First-principles data

[HSE06] LiNbO3-type PbZnO3 in R3c: formation energy from the elements = -1.03 eV atom⁻¹